With PET-OMat-S (machine-learned potential), we obtain for nickel selenide (NiSe) (F-43m) (constrained to the CuSe lattice) an isotropic aggregate V<sub>P</sub> of 3.334 km s⁻¹, a S-wave velocity of the polycrystalline material of 1.300 km s⁻¹ and a Θ<sub>D</sub> (elastic) of 159.7 K.
With PET-OMAD-S (machine-learned potential), we obtain for Cr (Im-3m) an isotropic aggregate V<sub>P</sub> of 6.903 km s⁻¹, a S-wave velocity of the polycrystalline material of 3.456 km s⁻¹ and a Θ<sub>D</sub> (elastic) of 517.4 K. When Cr (Im-3m) is measured, the longitudinal speed of sound is 6850 m/s (A2 (bcc), 323 K), the transverse speed of sound is 3.992 km/s (298 K, quasi-isotropic) and the Debye temperature is 630 K (bcc).
With PET-OMat-S (machine-learned potential), we obtain for Cd<sub>4</sub>N (Pm-3m) an isotropic aggregate V<sub>P</sub> of 3.084 km s⁻¹, a S-wave velocity of the polycrystalline material of 1.154 km s⁻¹ and a Θ<sub>D</sub> (elastic) of 142.3 K.
With GGA-PBE, we obtain for InAl2AsP2 (Cm) an isotropic aggregate V<sub>P</sub> of 5.805 km s⁻¹, a S-wave velocity of the polycrystalline material of 3.287 km s⁻¹ and a Θ<sub>D</sub> (elastic) of 380.4 K.
With PET-OMat-S (machine-learned potential), we obtain for Al<sub>3</sub>RhN (Pm-3m) (constrained to the Fe<sub>3</sub>RhN lattice) an isotropic aggregate V<sub>P</sub> of 7.564 km s⁻¹, a S-wave velocity of the polycrystalline material of 3.419 km s⁻¹ and a Θ<sub>D</sub> (elastic) of 512.2 K.
Calculations on Mg4TeSe3 (P-43m) with PET-OMAD-S (machine-learned potential) yield an isotropic aggregate V<sub>P</sub> of 4.061 km s⁻¹, a S-wave velocity of the polycrystalline material of 1.779 km s⁻¹ and a Θ<sub>D</sub> (elastic) of 197.3 K.
With MACE-MPA-0 (machine-learned potential), we obtain for ordered Hf<sub>0.75</sub>Ti<sub>0.25</sub>C (Pm-3m) an isotropic aggregate V<sub>P</sub> of 7.011 km s⁻¹, a S-wave velocity of the polycrystalline material of 4.275 km s⁻¹ and a Θ<sub>D</sub> (elastic) of 611.8 K.
Calculations on spinel cadmium chromium selenide with PET-OMat-S (machine-learned potential) yield an isotropic aggregate V<sub>P</sub> of 4.209 km s⁻¹, a S-wave velocity of the polycrystalline material of 2.078 km s⁻¹ and a Θ<sub>D</sub> (elastic) of 244.6 K. As measured, CdCr2Se4 (Fd-3m) has a Debye temperature of 360 K (spinel, 90 K).
With MACE-MPA-0 (machine-learned potential), we obtain for GeZrO<sub>3</sub> (Pm-3m) (constrained to the SnZrO<sub>3</sub> lattice) an isotropic aggregate V<sub>P</sub> of 6.340 km s⁻¹, a S-wave velocity of the polycrystalline material of 2.781 km s⁻¹ and a Θ<sub>D</sub> (elastic) of 381.7 K.
With MACE-MPA-0 (machine-learned potential), we obtain for Ca<sub>3</sub>SnO (Pm-3m) (constrained to the Sr<sub>3</sub>SnO lattice) an isotropic aggregate V<sub>P</sub> of 4.371 km s⁻¹, a S-wave velocity of the polycrystalline material of 2.906 km s⁻¹ and a Θ<sub>D</sub> (elastic) of 313.5 K.
With EAM (force field), we obtain for TaMoCo<sub>4</sub> (F-43m) an isotropic aggregate V<sub>P</sub> of 5.027 km s⁻¹, a S-wave velocity of the polycrystalline material of 2.550 km s⁻¹ and a Θ<sub>D</sub> (elastic) of 362.2 K.
With MACE-MPA-0 (machine-learned potential), we obtain for PbCNi<sub>3</sub> (Pm-3m) an isotropic aggregate V<sub>P</sub> of 4.426 km s⁻¹, a S-wave velocity of the polycrystalline material of 1.971 km s⁻¹ and a Θ<sub>D</sub> (elastic) of 286.9 K.
With PET-MAD-S 1.6 (machine-learned potential), we obtain for rock-salt PbTe (Fm-3m) an isotropic aggregate V<sub>P</sub> of 2.872 km s⁻¹, a S-wave velocity of the polycrystalline material of 1.595 km s⁻¹ and a Θ<sub>D</sub> (elastic) of 161.5 K. In the lab, PbTe (Fm-3m) shows a longitudinal speed of sound of 2900 m/s (NaCl type), a transverse speed of sound of 1610 m/s (rock-salt, ultrasonic) and a Debye temperature of 125 K (cubic, single crystal).
Calculations on rock-salt GeSe (Fm-3m) with GGA-PBEsol yield an isotropic aggregate V<sub>P</sub> of 4.786 km s⁻¹, a S-wave velocity of the polycrystalline material of 2.922 km s⁻¹ and a Θ<sub>D</sub> (elastic) of 345.9 K.
Calculations on V<sub>2</sub>WTa (Fm-3m) with PET-OMat-S (machine-learned potential) yield an isotropic aggregate V<sub>P</sub> of 4.339 km s⁻¹, a S-wave velocity of the polycrystalline material of 1.511 km s⁻¹ and a Θ<sub>D</sub> (elastic) of 206.3 K.
With MACE-MPA-0 (machine-learned potential), we obtain for PtCoSi (F-43m) an isotropic aggregate V<sub>P</sub> of 4.891 km s⁻¹, a S-wave velocity of the polycrystalline material of 2.405 km s⁻¹ and a Θ<sub>D</sub> (elastic) of 334.0 K.